Relaxed structures from a DFT study of the reaction NMe2* + H* → HNMe2 (ligand's removal by adsorbed hydrogen; following HNMe2 → NMe2* + H*) on bare Pt(111)

They can include metastable forms and reference structures, such as a clean host or a free molecule. Learned potentials proposed many of the starting structures, and made any amorphous part.

A slab (C2H7NPt64), relaxed in r2SCAN+rVV10 with the first 32 atoms held:
74
Lattice="11.1024 0 0 -5.5512 9.615 0 0 0 22.5" pbc="T T F"
Pt 0 1.602 6
Pt 2.776 1.602 6
Pt 5.551 1.602 6
Pt 8.327 1.602 6
Pt -1.388 4.006 6
Pt 1.388 4.006 6
Pt 4.163 4.006 6
Pt 6.939 4.006 6
Pt -2.776 6.41 6
Pt 0 6.41 6
Pt 2.776 6.41 6
Pt 5.551 6.41 6
Pt -4.163 8.814 6
Pt -1.388 8.814 6
Pt 1.388 8.814 6
Pt 4.163 8.814 6
Pt 1.388 0.801 8.266
Pt 4.163 0.801 8.266
Pt 6.939 0.801 8.266
Pt 9.715 0.801 8.266
Pt 0 3.205 8.266
Pt 2.776 3.205 8.266
Pt 5.551 3.205 8.266
Pt 8.327 3.205 8.266
Pt -1.388 5.609 8.266
Pt 1.388 5.609 8.266
Pt 4.163 5.609 8.266
Pt 6.939 5.609 8.266
Pt -2.776 8.012 8.266
Pt 0 8.012 8.266
Pt 2.776 8.012 8.266
Pt 5.551 8.012 8.266
Pt 5.562 0.002 10.498
Pt 8.32 0.004 10.52
Pt 1.365 2.388 10.504
Pt 4.148 2.376 10.488
Pt 9.69 2.389 10.525
Pt -0.028 4.796 10.51
Pt 2.744 4.802 10.487
Pt 5.548 4.794 10.524
Pt 8.31 4.788 10.528
Pt -1.383 7.211 10.473
Pt 1.397 7.215 10.497
Pt 6.916 7.199 10.516
Pt -2.787 9.597 10.504
Pt 5.528 9.6 10.507
Pt 6.925 2.452 10.623
Pt 4.198 7.167 10.596
Pt 4.042 3.93 12.709
Pt -2.724 6.449 12.692
Pt 5.477 1.525 12.806
Pt -0.024 1.555 12.796
Pt 2.719 1.556 12.795
Pt -1.38 3.994 12.825
Pt 1.334 3.97 12.791
Pt -0.009 6.392 12.786
Pt 2.696 6.386 12.806
Pt -4.198 8.796 12.786
Pt -1.407 8.801 12.789
Pt 1.357 8.787 12.806
Pt 4.124 8.783 12.817
Pt 8.297 1.523 12.863
Pt 5.459 6.375 12.935
Pt 6.807 3.979 12.977
H 8.359 3.159 13.706
N 6.179 5.255 14.542
H -3.062 6.276 14.797
H 4.342 4.227 14.892
C 7.22 5.847 15.394
C 5.163 4.697 15.45
H 7.641 5.074 16.045
H 6.784 6.648 15.998
H 5.627 3.939 16.089
H 4.748 5.5 16.067

A slab (C2H7NPt64), relaxed in r2SCAN+rVV10 with the first 32 atoms held:
74
Lattice="11.1024 0 0 -5.5512 9.615 0 0 0 22.5" pbc="T T F"
Pt 0 1.603 6
Pt 2.776 1.603 6
Pt 5.551 1.603 6
Pt 8.327 1.603 6
Pt -1.388 4.006 6
Pt 1.388 4.006 6
Pt 4.163 4.006 6
Pt 6.939 4.006 6
Pt -2.776 6.41 6
Pt 0 6.41 6
Pt 2.776 6.41 6
Pt 5.551 6.41 6
Pt -4.163 8.814 6
Pt -1.388 8.814 6
Pt 1.388 8.814 6
Pt 4.163 8.814 6
Pt 1.388 0.801 8.266
Pt 4.163 0.801 8.266
Pt 6.939 0.801 8.266
Pt 9.715 0.801 8.266
Pt 0 3.205 8.266
Pt 2.776 3.205 8.266
Pt 5.551 3.205 8.266
Pt 8.327 3.205 8.266
Pt -1.388 5.609 8.266
Pt 1.388 5.609 8.266
Pt 4.163 5.609 8.266
Pt 6.939 5.609 8.266
Pt -2.776 8.012 8.266
Pt 0 8.012 8.266
Pt 2.776 8.012 8.266
Pt 5.551 8.012 8.266
Pt -0.001 0.024 10.505
Pt 2.782 0.016 10.5
Pt 8.319 0.015 10.5
Pt -1.385 2.438 10.516
Pt 1.385 2.427 10.507
Pt 4.16 2.427 10.517
Pt 6.947 2.427 10.515
Pt -0.004 4.814 10.531
Pt 5.553 4.822 10.519
Pt -4.14 7.233 10.497
Pt -1.389 7.193 10.518
Pt 1.376 7.191 10.507
Pt 4.149 7.239 10.487
Pt 0.001 9.608 10.472
Pt 2.83 4.798 10.6
Pt 8.277 4.797 10.619
Pt 5.558 1.544 12.691
Pt 5.544 6.552 12.71
Pt 0.003 1.649 12.802
Pt 2.767 1.638 12.785
Pt 8.337 1.627 12.784
Pt 1.403 4.034 12.813
Pt 2.759 6.485 12.809
Pt 1.397 8.832 12.787
Pt -4.163 8.886 12.794
Pt -1.398 8.855 12.782
Pt 4.159 8.882 12.796
Pt -1.387 4 12.861
Pt 4.16 4.1 12.945
Pt 6.907 4.077 12.94
Pt -2.798 6.504 12.854
Pt 0.033 6.461 12.853
H -1.388 5.651 13.705
N 5.535 4.015 14.527
H 5.523 1.891 14.795
H 5.549 6.122 14.878
C 5.528 2.821 15.386
C 5.544 5.176 15.436
H 4.631 2.829 16.012
H 6.424 2.821 16.014
H 4.649 5.148 16.064
H 6.441 5.137 16.061
